| Formula | Symmetry | Case | Functional | Result |
|---|---|---|---|---|
| CsCo2P2 | I4/mmm | -0.8% uniaxial strain along [001] | HSE06 | DOS near E$_{F}$ (about ±0.2 eV) 0.191 states/eV per atom; E$_{strained}$ − E$_{unstrained}$ 0.313 meV atom⁻¹; uniaxial tensile stress (negative in compression) -0.657 GPa |
| zirconium nickel oxide (Zr$_{3}$NiO) | Cmcm | biaxial ε$_{∥}$ = +1%, (001) plane | HISS | DOS near E$_{F}$ (about ±0.2 eV) 0.442 states/eV per atom; E$_{strained}$ − E$_{unstrained}$ 3.326 meV atom⁻¹; mean in-plane stress σ$_{∥}$ (positive = tensile) 3.385 GPa |
| La-Zr-Bi compound LaZrBi | P4/nmm | - | HSEsol | DOS near E$_{F}$ (about ±0.2 eV) 0.721 states/eV per atom |
| Cd-Ga-Al compound Cd$_{2}$GaAl$_{2}$ | P2/m | - | mBEEF | DOS near E$_{F}$ (about ±0.2 eV) 0.380 states/eV per atom |
| W-Ru compound WRu$_{3}$ | Cmmm | keeping the WMo$_{3}$ lattice | rev-vdW-DF2 | DOS near E$_{F}$ (about ±0.2 eV) 1.929 states/eV per atom; average v$_{F}$ 2.583 10⁵ m/s |
| trigonal ReWS₃Se | P3m1, No. 156 | - | r2SCAN+D3(BJ) | DOS near E$_{F}$ (about ±0.2 eV) 0.474 states/eV per atom |
| scandium ruthenium silicide (Sc$_{3}$Ru$_{2}$Si) | P4/mmm | keeping the Sc$_{3}$Ru$_{2}$Ga lattice | optPBE-vdW | DOS near E$_{F}$ (about ±0.2 eV) 0.439 states/eV per atom |
| Ti5Ta | P-62m | - | PBEsol | DOS near E$_{F}$ (about ±0.2 eV) 1.496 states/eV per atom |